Computed values

formula & method & remark & energy of the segregated solute minus that at its most stable site in bulk Mo [eV] \\
\hline
Al diffusion along the Σ11 (113)[1-10] symmetric tilt grain boundary in bcc Mo & r2SCAN meta-GGA & this method missed its lab check & -0.47 \\